| Compound | Case | Theory | Remark | Difference of the Hf 4f binding energy from that of gaseous HfF4 (the solid's counted from the Fermi level, and the gas's from the vacuum level) [eV] |
|---|---|---|---|---|
| a-HfO2 between two TaN(001) contacts (4.8 extra O/nm²) | Hf atom (bonded to 1 H at 2.00 Å and 5 O at 2.01 to 2.27 Å; bonded to the added H; 3.4 Å into the amorphous HfO2 from the electrode's outer plane) at interstitial H (1.8 Å into the amorphous HfO2 from the electrode's outer plane) in a stack | r2SCAN ΔSCF | atoms' shifts narrowly missed their lab check; one small model of the interface; the stack has a lower, rebuilt form; a final state screened by an electron from the metal, up to 1 eV under the poorly screened one; the oxide's binding energies are probably too high | -8.15 |